Within ωB97M-V/SMD//B3LYP-D4, the aqueous cleavage of the Si-Si bond of Si(BH3⁻)(SiH3)(OH)-SiH3 (a cluster model of silicon with boron) by F⁻ (3 further explicit waters, etchant at 1 mol/L, direct path with no adduct) (remark: this method missed its lab check; continuum solvation is poor at so high a charge) is found to have an electronic complexation energy (reactant complex minus separated reactants) of -38.8 kJ mol⁻¹, an electronic energy of the first transition state relative to the separated reactants (Si-F forms and Si-Si breaks) of 18.5 kJ/mol, a relative electronic energy of the bond-cleaved intermediate with a new group on the central atom (separated reactants as zero) of -13.5 kJ mol⁻¹, an electronic energy change from the isolated reactants to transition state 2 (hydrogen transfer) of 4.9 kJ mol⁻¹ and a product complex (PC) electronic energy relative to infinitely separated reactants of -91.5 kJ mol⁻¹.
An O atom (bonded to 2 In, 1 Ga and 1 Zn at 1.94 to 2.27 Å) in amorphous InGaZnO4 with a low mass density of 4.75 g cm⁻³ (defect-free, quenched sample 7) was studied in r2SCAN with semicore states (remark: such values missed their lab check; a learned potential made the glass; the sign means little, as η is near 1), where its ¹⁷O QCC (C_Q) equals 2.53 MHz.
Within HSE06 on r2SCAN geometries, an O atom (bonded to 1 In, 1 Ga and 1 Zn; 2.89 Å from the defect) at an O vacancy (charge 0; the missing O was bonded to 1 In, 1 Ga and 1 Zn; nearest metals Zn at 1.7 Å, In at 1.8 Å, Ga at 2.4 Å, Zn at 2.9 Å and In at 3.2 Å) in amorphous In-Ga-Zn-O (In:Ga:Zn = 2:1:2) (remark: such values missed their lab check; a learned potential made the glass) is found to have a ¹⁷O QCC (C_Q) of 4.88 MHz.
The complex formed by a cadmium dopant on a gallium site and a vacant nitrogen site (Cd_{Ga}–Va_{N}) in GaN (net spin 0 μB at charge +2 and 1 μB at charge +1) was studied in r²SCAN (remark: one charge is never the lowest (negative U); such values missed their lab check), where its PL band width W(0 K) for electron capture by the +2 state equals 0.37 eV.
the gas-phase reaction AlH2(iPr-amd) → AlH(iPr-amd) + H (iPr-amd: N,N'-diisopropylacetamidinate) was studied in CCSD(T)//PBE0-D3(BJ) (remark: not checked against measurements), where its ΔH_rxn at 298 K equals 366.4 kJ mol⁻¹.
NaCl-type AlN with Ga substituting 33.3% of the cations (stress-free, one quasi-random Al32Ga16N48 cell) was studied in HSE06 on r2SCAN+rVV10 geometries (remark: this method missed its lab check), where its theoretical bandgap (counting any defect levels) equals 4.13 eV.
Within r2SCAN ΔSCF on r2SCAN+rVV10 geometries, a Zr atom (bonded to 4 Cl, and to F and O of the surface) of intact adsorbed ZrCl4 on amorphous Al2O3 with 7.2 F atoms/nm² (coverage 0.90 per nm²) (remark: its lab check passed, but had no case like this; one small patch, and a learned potential made the glass; the surface is metastable, as it has a lower form; its calibration, in a metal, may not carry over; a bond of the surface opens; less sure for a transition metal in a compound) is found to have a Zr 3d5/2 BE (vs. E_vac of the adsorbate-free surface, one-point calibration to experiment) of 188.83 eV.
Within r²SCAN, an O atom (bonded to 4 Zn; 3.04 Å from the defect) at interstitial H (charge -1; as H on metal; nearest metals Zn at 1.7 Å, Zn at 1.7 Å, Zn at 2.8 Å, Ga at 2.8 Å and Zn at 3.1 Å) in amorphous Ga-Zn oxide (Ga:Zn = 1:2) (remark: not checked against measurements; a learned potential made the glass; usually not the lowest form at this charge; without the cell's charged background, about 0.2 eV higher per unit of positive charge; with the core hole its sign may differ) is found to have an O 1s BE shift (initial state only) vs. mean O BE of the defect-free film of -0.12 eV and an initial-state O 1s core-level shift (CLS) from the same atom's binding energy in the pristine structure of -0.24 eV.
I transfer from adsorbed SiH2I2 to the Si/Ti-terminated C54-TiSi2(131) surface (unit cell with a < b < c) to give SiH2I* and I* was studied in r2SCAN+rVV10//rev-vdW-DF2 (remark: the same calculation in rev-vdW-DF2 missed its lab check; it probably has a faster way to split), where its apparent activation barrier, referenced to the gas-phase reactant equals -2.20 eV.
the gas-phase dissociative electron attachment e⁻ + Se(NH2) → Se + NH2⁻ was studied in B2GP-PLYP-D3(BJ)//ωB97X-D3(BJ) (remark: not checked against measurements), where its thermochemical onset at 0 K equals 2.03 eV.
HCOO* → CO2* + H* on W(110) was studied in optB88-vdW//rev-vdW-DF2 (remark: the same calculation in rev-vdW-DF2 missed its lab check), where its barrier height from the adsorbed reactant to the transition state equals 0.70 eV.
The reaction H(g) → H(surface) on initially bare CoSi2(111), ending in a Si-Co-Si trilayer, after adsorbing 16.4 H per nm² (1.10 nm² cell) was studied in rev-vdW-DF2//r2SCAN+rVV10 (remark: not checked against measurements), where its average reaction energy from zero to this coverage equals -2.65 eV.